| formula | symmetry | method | shear modulus G [GPa] | E-modulus [GPa] | expt. |
|---|---|---|---|---|---|
| Co2AgTe4 | Fd-3m | r2SCAN | 23 | 63 | - |
| Sc2Lu | Cmcm | r2SCAN+rVV10 | 37 | 91 | - |
| Sn4FeMn | I422 | r2SCAN | 51 | 122 | - |
| Na2BrCl | R-3m | r2SCAN | 15 | 38 | - |
| NiMg2Sc2 | I4/mmm | r2SCAN | 32 | 82 | - |
| Al8Mg | I4/mmm | r2SCAN+rVV10 | 44 | 112 | - |
| BaFe4O7 | P63/m | r2SCAN | 54 | 144 | - |
| InSc2C MAX phase | - | r2SCAN | 61 | 150 | - |
| Pt2CoCr | P4/mmm | r2SCAN | 111 | 282 | - |
| Ba2SiTe2S2 | P21/m | r2SCAN+rVV10 | 17 | 44 | - |
| Co10MnB3 | Fm-3m | r2SCAN | 94 | 246 | - |
| Al4W11 | P42/mnm | r2SCAN | 144 | 365 | - |
| GaPt5Ti | P4/mmm | r2SCAN | 98 | 255 | - |
| Pt5BaGe12 | C2/m | r2SCAN | 46 | 122 | - |
| VFe2Se3 | P21/m | r2SCAN | 15 | 36 | - |
| Li2B2Se5 | Cmcm | r2SCAN+rVV10 | 9 | 23 | - |
| Ga2Co | Fddd | r2SCAN | 49 | 129 | - |
| AgP15 | P-1 | r2SCAN+rVV10 | 22 | 54 | - |
| Zr15N16 | P-1 | r2SCAN | 155 | 385 | - |
| GaZnAgTe3 | Cm | r2SCAN | 20 | 52 | - |
| AlHgI4 | P-1 | r2SCAN+rVV10 | 7 | 17 | - |
| Al3La4O10 | I4/mmm | r2SCAN | 113 | 284 | - |
| Ag2GeSeS2 | Cmc21 | r2SCAN | 14 | 38 | - |
| Hf5Al2N3 | R-3m | r2SCAN | 131 | 317 | - |
| scandium digermanide | Cmcm | r2SCAN+rVV10 | 63 | 153 | - |
| melilite-type MgBa2Ge2O7 | - | r2SCAN+rVV10 | 37 | 97 | - |
| Cr2Ti2C3 | R-3m | PBEsol | 122 | 310 | - |
| BiPd | P63/mmc | r2SCAN | 26 | 72 | - |
| Ni14Ca3Si | Cmmm | r2SCAN | 71 | 183 | - |
| cubic barium stannate | Pm-3m | r2SCAN | 103 | 253 | shear modulus = 99.9 GPa (cubic, ceramic), Young's modulus = 244 GPa (ceramic, 298 K, 95% dense) |
| PtPdTe3 | R-3m | r2SCAN+rVV10 | 34 | 86 | - |
| TlHgY2 | Fm-3m | r2SCAN | 26 | 69 | - |